Simulation summary

crystal, space group, case, functional, remark, surface energy [J/m2]
wolframite-type TaGaO4(111), -, -, r2SCAN, -, 1.0
Ni6O7, P-1, (-121) surface, r2SCAN, -, 1.0
orthorhombic MoRb2S4(210), Pnma, -, r2SCAN+rVV10, -, 0.3
monoclinic InTeS(110), P2_1/c, -, r2SCAN+rVV10, -, 0.3
half-Heusler CoZrSb(110), F-43m, without spin polarization, r2SCAN, -, 1.9
tetragonal GaNiTa4(100), P4/mcc, without spin polarization, r2SCAN, -, 2.9
B2 TiZn, Pm-3m, (100) surface, r2SCAN, -, 2.2
TiTaSi, Fddd, (131) surface, r2SCAN, -, 2.6
trigonal ZnSr3Sb2O9(10-10), P-3m1, -, r2SCAN, -, 1.0
rhombohedral Al2SrSb2O7(0001), R32, -, r2SCAN, may be polar, 1.9
MnCo4Pb6, Cm, (11-1) surface, r2SCAN, -, 0.4
alpha-Nb2C(101), Pnma, -, r2SCAN, -, 2.9
Sr2Rh, Fm-3m, (111) surface, r2SCAN, -, 0.5
dimorphite (As4S3), Pnma, (210) surface, r2SCAN+D4, -, 0.1
orthorhombic Ga6Cr2Zr3(100), Pmmn, -, PBEsol, -, 1.9
tetragonal Ni4Ti4Ge7(101), I4/mmm, without spin polarization, r2SCAN, -, 1.5